DFT results

We ran PBEsol on HSE06 geometries on a pair made of a substitutional magnesium impurity at the silicon site and a substitutional vanadium impurity at the silicon site in 4H-SiC (4H polytype, charge -2, spin 1/2, on the quasi-cubic site of Si and the quasi-cubic site of Si, about C1 symmetry, nucleus: C with 2 Si at 1.81 to 1.82 Å, 1 V at 1.85 Å and 1 Mg at 2.11 Å, 1.85 Å from the atom with the most spin) and found that its carbon-13 contact hyperfine coupling is -19.1 MHz, its ¹³C anisotropic hyperfine parameter b (A∥ = a + 2b) is -3.67 MHz and its N↑ − N↓ in the atom's Voronoi cell is -0.031 electrons.

We ran PBEsol on HSE06 geometries on Pd on C's site in C [Fd-3m] (charge -2, spin 1, about C3v symmetry, nucleus: C with 4 C at 1.52 to 1.55 Å, 3.93 Å from the atom with the most spin, mean of 6 alike) and found that its carbon-13 contact hyperfine coupling is 21.9 MHz, its ¹³C anisotropic hyperfine parameter b (A∥ = a + 2b) is 1.48 MHz and its N↑ − N↓ in the atom's Voronoi cell is 0.028 electrons.